Simulation summary

| compound | symmetry | system | theory | remark | result |
|---|---|---|---|---|---|
| ordered Hf0.5Zr0.5O2 | P21 | Pd interstitial defect (Pd_i), an ordered alloy, in the growth that favours it most, with chemical potentials relative to the elements of 0 eV for Pd | r²SCAN with HSE06 band edges | a lower state may be missing; an unsure finite-size correction; not checked against measurements | formation energy in the +4 charge state with the Fermi level at the valence band maximum -2.48 eV |
| ordered GeSe0.25S0.75 | P-1 | Li interstitial defect (Li_i), an ordered alloy, in the growth that favours it most, with chemical potentials relative to the elements of -2.18 eV for Li | r²SCAN+rVV10 with HSE06 band edges | a lower state may be missing; not checked against measurements | formation energy in the +1 charge state with the Fermi level at the valence band maximum 0.57 eV; defect formation energy at mid-gap 1.38 eV |